crystal, space group, case, method, remark, result
elemental silicon, -, "tin–platinum defect pair (Sn_Si–Pt_Si), spin-polarized, total moment 0 μB at charge state +2 and 1 μB at charge state +1", HISS, "the carrier changes its orbital on the way; such barriers missed their lab check, and real ones can be far lower", "ΔEb for e⁻ capture (Marcus), initial charge state +2 2.15 eV; classical h⁺ capture barrier (CCD curve crossing, q_initial = +1) 0.01 eV; Marcus hole-capture barrier, q = +1 0.01 eV"
monoclinic hafnium dioxide, "P21/c, no. 14", "phosphorus replacing hafnium (P_Hf), overall spin moment 0 μB when the defect charge is +1, 1 μB when it is 0, metastable arrangement when it is +1", HISS, "one charge is never the lowest (negative U); the carrier changes its orbital on the way; one vibration describes it poorly; the host also self-traps holes; from an extrapolated curve; such barriers missed their lab check, and real ones can be far lower", "Marcus hole-capture barrier, q = 0 0.00 eV"